Simulation summary

Task: estimate the rev-vdW-DF2 result for the reaction Ir(hfac)(CO)2(g) + 15/2 O3(g) → Ir(s) + 5/2 CF2O(g) + 9/2 CO2(g) + 15/2 O2(g) + HF(g) (hfac: hexafluoroacetylacetonate) (remark: this method missed its lab check, putting depositions too far uphill).
Answer: electronic reaction energy -26.37 eV, reaction free energy with each gas at 1 bar (200 °C) -31.31 eV, reaction free energy with each gas at 1 bar (300 °C) -32.33 eV and reaction free energy with each gas at 1 bar (400 °C) -33.33 eV

Task: estimate the rev-vdW-DF2 result for the reaction MoCp2Cl2(g) + 1/2 Si2H6(g) → Mo(s) + 2 CpH(g) + SiCl2(g) + 1/2 H2(g) (remark: this method missed its lab check, putting depositions too far uphill).
Answer: electronic reaction energy 0.95 eV, reaction free energy with each gas at 1 bar (200 °C) -0.69 eV, reaction free energy with each gas at 1 bar (300 °C) -1.02 eV and reaction free energy with each gas at 1 bar (400 °C) -1.34 eV

Task: estimate the RPBE//rev-vdW-DF2 result for the reaction Cu(acac)2(g) + 2/7 (CH3)3CNH2(g) → Cu(s) + 2 CH3CHO(g) + 16/7 CH3CCH(g) + 2/7 CO(g) + 2/7 NO(g) + 5/7 O2(g) (acac: acetylacetonate) (remark: this method missed its lab check, putting depositions too far uphill).
Answer: electronic reaction energy 7.72 eV, reaction free energy with each gas at 1 bar (200 °C) 3.77 eV, reaction free energy with each gas at 1 bar (300 °C) 3.04 eV and reaction free energy with each gas at 1 bar (400 °C) 2.32 eV

Q: What does RPBE//rev-vdW-DF2 give for the reaction Co(iPr-amd)2(g) + Si2H6(g) → CoSi2(s) + 2 CH3CH(CH3)NCCH2(g) + 2 CH3CN(g) + C2H4(g) + 6 H2(g) (iPr-amd: N,N'-diisopropylacetamidinate) (remark: this method missed its lab check, putting depositions too far uphill)?
A: The electronic reaction energy is 3.15 eV, the reaction free energy with each gas at 1 bar (200 °C) is -4.20 eV, the reaction free energy with each gas at 1 bar (300 °C) is -5.49 eV and the reaction free energy with each gas at 1 bar (400 °C) is -6.78 eV.

Task: estimate the optB88-vdW//rev-vdW-DF2 result for W(CH3)6(g) + 3 CH3CH2OH(g) → W(s) + 3 CH3CHO(g) + 6 CH4(g) (remark: this method missed its lab check, putting depositions too far uphill).
Answer: electronic reaction energy -4.48 eV, reaction free energy with each gas at 1 bar (200 °C) -8.05 eV, reaction free energy with each gas at 1 bar (300 °C) -8.71 eV and reaction free energy with each gas at 1 bar (400 °C) -9.36 eV

Q: What does rev-vdW-DF2 give for the reaction Ru(acac)3(g) + 11/6 Al(CH3)3(g) → Ru(s) + 11/6 Al(acac)(CH3)2(g) + 2/3 CH3CHO(g) + 11/4 C2H4(g) + 5/6 CO2(g) (acac: acetylacetonate) (remark: this method missed its lab check, putting depositions too far uphill)?
A: The electronic reaction energy is -2.35 eV, the reaction free energy with each gas at 1 bar (200 °C) is -4.75 eV, the reaction free energy with each gas at 1 bar (300 °C) is -5.22 eV and the reaction free energy with each gas at 1 bar (400 °C) is -5.67 eV.

Task: estimate the r2SCAN+rVV10//rev-vdW-DF2 result for the reaction 3 Al(C2H5)3(g) + Ni(CH2CHCH2)2(g) → NiAl(s) + 2 Al(CH2CHCH2)(C2H5)2(g) + 5 C2H4(g) + 5/2 H2(g) (remark: this method missed its lab check, putting depositions too far uphill).
Answer: electronic reaction energy 2.61 eV, reaction free energy with each gas at 1 bar (200 °C) -1.35 eV, reaction free energy with each gas at 1 bar (300 °C) -2.05 eV and reaction free energy with each gas at 1 bar (400 °C) -2.73 eV

Task: estimate the RPBE//rev-vdW-DF2 result for the overall reaction 5 Mo(C6H6)2(g) + 3 SiH3N(CH3)2(g) → Mo5Si3(s) + 10 C6H6(g) + 3 CH3NCH2(g) + 6 H2(g) (remark: this method missed its lab check, putting depositions too far uphill).
Answer: electronic reaction energy -8.67 eV, reaction free energy with each gas at 1 bar (200 °C) -16.59 eV, reaction free energy with each gas at 1 bar (300 °C) -18.10 eV and reaction free energy with each gas at 1 bar (400 °C) -19.61 eV

Q: What does r2SCAN+rVV10//rev-vdW-DF2 give for the reaction [Cu(iPr-amd)]2(g) → 2 Cu(s) + 15/2 C(s) + 2 N2(g) + 17/2 CH4(g) (iPr-amd: N,N'-diisopropylacetamidinate) (remark: this method missed its lab check, putting depositions too far uphill)?
A: The electronic reaction energy is -4.18 eV, the reaction free energy with each gas at 1 bar (200 °C) is -11.29 eV, the reaction free energy with each gas at 1 bar (300 °C) is -12.59 eV and the reaction free energy with each gas at 1 bar (400 °C) is -13.87 eV.

Task: estimate the RPBE//rev-vdW-DF2 result for the reaction Rh(acac)(CO)2(g) + 19/6 O3(g) → Rh(s) + 3 CO2(g) + 4 CO(g) + 7/2 H2O(g) (acac: acetylacetonate) (remark: this method missed its lab check, putting depositions too far uphill).
Answer: electronic reaction energy -20.59 eV, reaction free energy with each gas at 1 bar (200 °C) -25.11 eV, reaction free energy with each gas at 1 bar (300 °C) -26.02 eV and reaction free energy with each gas at 1 bar (400 °C) -26.92 eV

Task: estimate the optB88-vdW//rev-vdW-DF2 result for the reaction Ni(CH2CHCH2)2(g) + 4 chd(g) → Ni(s) + 4 C6H6(g) + 3 C2H4(g) + 3 H2(g) (chd: 1,3-cyclohexadiene) (remark: this method missed its lab check, putting depositions too far uphill).
Answer: electronic reaction energy -1.22 eV, reaction free energy with each gas at 1 bar (200 °C) -4.96 eV, reaction free energy with each gas at 1 bar (300 °C) -5.59 eV and reaction free energy with each gas at 1 bar (400 °C) -6.23 eV

Task: estimate the optB88-vdW//rev-vdW-DF2 result for the reaction CoCp2(g) + 5/7 (CH3)3CNH2(g) → Co(s) + 15/7 CpH(g) + 5/7 CH3C(CH2)NH2(g) (remark: this method missed its lab check, putting depositions too far uphill).
Answer: electronic reaction energy 0.90 eV, reaction free energy with each gas at 1 bar (200 °C) -0.09 eV, reaction free energy with each gas at 1 bar (300 °C) -0.28 eV and reaction free energy with each gas at 1 bar (400 °C) -0.46 eV

Q: What does r2SCAN+rVV10//rev-vdW-DF2 give for the reaction 13/6 [AlCl3]2(g) + ZrI4(g) + 13/2 H2(g) → ZrAl3(s) + 4/3 AlI3(g) + 13 HCl(g) (remark: this method missed its lab check, putting depositions too far uphill)?
A: The electronic reaction energy is 16.19 eV, the reaction free energy with each gas at 1 bar (200 °C) is 12.81 eV, the reaction free energy with each gas at 1 bar (300 °C) is 12.12 eV and the reaction free energy with each gas at 1 bar (400 °C) is 11.45 eV.

Task: estimate the RPBE//rev-vdW-DF2 result for the reaction Zr(CH3O)(MeCp)2(CH3)(g) + 2 SiH3N(CH3)2(g) → ZrSi2(s) + MeCpH(g) + cyclo[C(CH2)CHCHCHCH](g) + 2 CH3NCH2(g) + 1/2 C2H4(g) + HCHO(g) + 5 H2(g) (MeCpH: 1-methylcyclopentadiene) (remark: this method missed its lab check, putting depositions too far uphill).
Answer: electronic reaction energy 6.07 eV, reaction free energy with each gas at 1 bar (200 °C) 0.50 eV, reaction free energy with each gas at 1 bar (300 °C) -0.48 eV and reaction free energy with each gas at 1 bar (400 °C) -1.46 eV

Task: estimate the rev-vdW-DF2 result for the reaction Al(CH3CH(CH2)CH3)3(g) + 1/2 [Cu(iPr-amd)]2(g) → CuAl(s) + HiPr-amd(g) + 3 CH3C(CH2)CH3(g) + H2(g) (HiPr-amd: N,N'-diisopropylacetamidine, iPr-amd: N,N'-diisopropylacetamidinate) (remark: this method missed its lab check, putting depositions too far uphill).
Answer: electronic reaction energy 0.95 eV, reaction free energy with each gas at 1 bar (200 °C) -2.04 eV, reaction free energy with each gas at 1 bar (300 °C) -2.59 eV and reaction free energy with each gas at 1 bar (400 °C) -3.13 eV

Q: What does RPBE//rev-vdW-DF2 give for the reaction Ni(acac)2(g) + 1/2 Si2Cl6(g) + 9/2 H2(g) → NiSi(s) + 2 CH2CHCHCCH2(g) + 3 HCl(g) + 4 H2O(g) (acac: acetylacetonate) (remark: this method missed its lab check, putting depositions too far uphill)?
A: The electronic reaction energy is 3.31 eV, the reaction free energy with each gas at 1 bar (200 °C) is 0.64 eV, the reaction free energy with each gas at 1 bar (300 °C) is 0.04 eV and the reaction free energy with each gas at 1 bar (400 °C) is -0.54 eV.